DFT results

Calculations on a surface Hf atom (bonded to 6 O, and to S of the adsorbate; 1.1 Å below the adsorbate-free surface's top heavy atom) beside intact adsorbed H2S on hydroxylated m-HfO₂(001) at a bridging OH coverage of 7.6 nm⁻² (coverage 0.95 per nm²) with r2SCAN ΔSCF on r2SCAN+rVV10 geometries (remark: its lab check passed, but had no case like this; less sure for a transition metal in a compound) yield a hafnium 4f7/2 core-electron binding energy shift (ΔCEBE) from the same level in the substrate of -0.01 eV, an initial-state term of ΔEB(Hf 4f7/2) relative to the substrate line of -0.16 eV and a Hf 4f7/2 final-state shift vs. the substrate line of 0.15 eV.
Calculations on the band of the antisymmetric deformation of CH3 bonded to Ga (4 modes per cell) at the reacting site after the step Hf-O-H* + GaMe3 → Hf-O-GaMe2* + CH4 (earlier: HfCl4 binds at O-H and loses Cl as HCl, then H2O replaces the grafted group's Cl with OH, releasing HCl (three times)) on hydroxylated α-cristobalite SiO₂(101) (single silanols, 4.9 OH/nm²) (1.6 nm² cell) with GGA-PBEsol (remark: such values missed their lab check in r2SCAN+rVV10; the product may have lower forms) yield an intensity-weighted band centre (harmonic) of 1383 1/cm.
With r2SCAN ΔSCF on r2SCAN+rVV10 geometries, we obtain for a surface O atom (bonded to H and Zr; accepting an H bond from O; 0.4 Å above the adsorbate-free surface's top heavy atom) beside intact adsorbed MeSO3H on hydroxylated m-ZrO₂(1̄11) at a bridging OH coverage of 4.5 nm⁻² (coverage 0.75 per nm²) (remark: its lab check passed, but had no case like this; at best metastable, as a reacted form is lower; a bond of the surface opens) an O 1s core ionization energy (relative to the vacuum level of the surface with no adsorbate, calibrated using one experimental peak) of 535.38 eV, an oxygen 1s core-electron binding energy shift (ΔCEBE) from the same level in the substrate of 0.72 eV, an initial-state term of ΔEB(O 1s) relative to the substrate line of -0.30 eV and an O 1s final-state shift vs. the substrate line of 1.02 eV.